DFT results

1. OsAl [Pm-3m], vacancy-assisted In migration, on Al's site, paired with a vacancy of Al: r²SCAN (remark: not checked against measurements; in the lowest pair an atom of Os has filled the Al vacancy and left its own site empty) solute–vacancy binding enthalpy at 0 K (positive when the pair is bound) 0.66 eV
2. Ru₂Al₃ [I4/mmm], vacancy-assisted Rh migration, on Ru's site, paired with a vacancy of Ru: PBEsol on r2SCAN geometries (remark: not checked against measurements) solute–vacancy binding enthalpy at 0 K (positive when the pair is bound) 0.07 eV
3. vanadium aluminum carbide [P6₃/mmc], vacancy-assisted Au migration, on Al's site, paired with a vacancy of Al: PBEsol on r2SCAN geometries (remark: not checked against measurements) solute–vacancy binding enthalpy at 0 K (positive when the pair is bound) -0.01 eV
4. Ni₂Al₃ [P-3m1], vacancy-assisted Cr migration, on Al's site, paired with a vacancy of Al: PBEsol on r2SCAN geometries (remark: not checked against measurements) solute–vacancy binding enthalpy at 0 K (positive when the pair is bound) 0.07 eV
5. niobium diboride [P6/mmm], vacancy-assisted Fe migration, on Nb's site, paired with a vacancy of Nb: RPBE on r2SCAN geometries (remark: not checked against measurements) solute–vacancy binding enthalpy at 0 K (positive when the pair is bound) -0.01 eV
6. zirconium carbide [Fm-3m], vacancy-assisted Hf migration, on Zr's site, paired with a vacancy of Zr: optB86b-vdW on r2SCAN geometries (remark: not checked against measurements; a lower resting form isn't counted) solute–vacancy binding enthalpy at 0 K (positive when the pair is bound) 0.02 eV
7. trimolybdenum silicide [Pm-3n], vacancy-assisted Y migration, on Mo's site, paired with a vacancy of Mo: optB86b-vdW on r2SCAN geometries (remark: not checked against measurements) solute–vacancy binding enthalpy at 0 K (positive when the pair is bound) 1.67 eV
8. MoP [P-6m2], Bi migration by the vacancy mechanism, on Mo's site, paired with a vacancy of Mo: r²SCAN (remark: not checked against measurements; a structure wasn't relaxed in its final electronic state) solute–vacancy binding enthalpy at 0 K (positive when the pair is bound) 0.51 eV
9. Mo₃Al [Pm-3n], vacancy-assisted Cr migration, on Mo's site, paired with a vacancy of Mo: RPBE on r2SCAN geometries (remark: not checked against measurements) solute–vacancy binding enthalpy at 0 K (positive when the pair is bound) 0.05 eV
10. RuSi [Pm-3m], Mo migration by the vacancy mechanism, on Si's site, paired with a vacancy of Si: r²SCAN (remark: not checked against measurements) solute–vacancy binding enthalpy at 0 K (positive when the pair is bound) 0.18 eV
11. IrAl [Pm-3m], W migration by the vacancy mechanism, on Ir's site, paired with a vacancy of Ir: PBEsol on r2SCAN geometries (remark: not checked against measurements; may not be converged with the cell's size; a structure wasn't relaxed in its final electronic state) solute–vacancy binding enthalpy at 0 K (positive when the pair is bound) -0.30 eV
12. vanadium nitride [P-6m2], vacancy-assisted Ni migration, on V's site, paired with a vacancy of V: r²SCAN (remark: not checked against measurements) solute–vacancy binding enthalpy at 0 K (positive when the pair is bound) 0.42 eV